{"formula": "CoNiAs", "sg": "F4̄3m", "case": "(110)-oriented surface, 5.7 Å film", "xc": "LDA", "work function [eV]": 4.88}
{"formula": "Mo₂PtC", "sg": "P3̄m1", "case": "(101̄0)-oriented surface, 10.0 Å film", "xc": "HSE12s", "work function [eV]": 4.18}
{"formula": "Sc₄PdIn₃", "case": "(110) film, about 9 Å thick (on the ordered crystal's own axes), with Tl for the outermost In", "xc": "GGA-PBEsol", "work function [eV]": 3.76}
{"formula": "NbMo₄SSe₉", "case": "neutral Nb-on-Mo antisite defect (next to 6 Se) in a sheet, 30-atom cell", "xc": "r²SCAN+SOC", "remark": "doubtful", "work function [eV]": 5.63}
{"formula": "YSc₂Pd₃", "sg": "P4/mmm", "case": "(101)-oriented surface, 9.4 Å film", "xc": "GGA-PBEsol", "work function [eV]": 3.48}
{"formula": "SrCaAuAl", "sg": "Amm2", "case": "(010)-oriented surface, 8.7 Å film", "xc": "HSE06", "work function [eV]": 2.92}
{"formula": "CoPt2Cu4", "sg": "Immm", "case": "(100) surface, 5.3 Å film", "xc": "r²SCAN+rVV10", "work function [eV]": 4.68}
{"formula": "TaCrAlC", "case": "(10-10) film, about 8 Å thick (on the ordered crystal's own axes), with Zr for the outermost Al", "xc": "GGA-PBEsol", "work function [eV]": 4.03}
{"formula": "Ti₆Ta₂Mo", "sg": "P3̄", "case": "(0001)-oriented surface, 5.6 Å film", "xc": "GGA-PBEsol", "work function [eV]": 3.40}
{"formula": "La3As2S", "sg": "P-3m1", "case": "(10-10) surface, 11.1 Å film", "xc": "r²SCAN", "work function [eV]": 3.36}
{"formula": "Ba₂CaReO₆", "sg": "I4/m", "case": "(100)-oriented surface, 11.8 Å film", "xc": "optB88-vdW", "work function [eV]": 3.14}
{"formula": "NbMo₂Se₄Te₂", "case": "Bi replacing Mo (next to 6 Se) in a sheet, 1 in 6", "xc": "LDA", "work function [eV]": 5.43}
{"formula": "LaCo₂Ga₅", "sg": "Immm", "case": "(010)-oriented surface, 10.2 Å film", "xc": "HSE06", "work function [eV]": 3.91}
{"formula": "Fe₇Co₂", "sg": "P3̄m1", "case": "(101̄0)-oriented surface, 6.9 Å film", "xc": "GGA-PBEsol", "work function [eV]": 4.42}
{"formula": "HfNb₆Mo₂", "case": "(001) film, about 9 Å thick (on the ordered crystal's own axes), with V for the outermost Nb", "xc": "HSEsol+SOC", "work function [eV]": 3.73}
{"formula": "ScAgZn₂", "sg": "Fm3̄m", "case": "(110)-oriented surface, 13.5 Å film", "xc": "HSE06", "work function [eV]": 3.91}